[the Wannier-Mott model (on r²SCAN's masses and permittivity)] NaGaSeS (Cc) (remark: by the Wannier-Mott model): calculated exciton binding energy included in the optical gap = 0.11 eV
[the Wannier-Mott model (on r²SCAN's masses and permittivity)] lanthanum niobium oxide (LaNb3O6) (R32) (remark: by the Wannier-Mott model): calculated exciton binding energy included in the optical gap = 0.11 eV
[the Wannier-Mott model (on r²SCAN's masses and permittivity)] NbSr7Si2N9 (P21/m) (remark: by the Wannier-Mott model): calculated exciton binding energy included in the optical gap = 0.20 eV
[the Wannier-Mott model (on r²SCAN's masses and permittivity)] ZnNH (Pmn21) (remark: by the Wannier-Mott model): calculated exciton binding energy included in the optical gap = 0.09 eV